crystal	symmetry	system	functional	average distance from each atom to its closest neighbor [angstrom]	vertical distance between the top and bottom atoms [angstrom]	average interlayer distance d [angstrom]
Sb2S2BrI	Pmn21	sheet, 2 layers	PBE+D3(BJ)	2.671	15.28	8.340